formula  symmetry  system  functional  d(N–Re) at the defect [Å]
molybdenite (molybdenum disulphide)  No. 194  N_S–Re_Mo center, 2H phase, experimental lattice parameters, 0 charge state, Cs symmetry  DFT-HSE06  2.010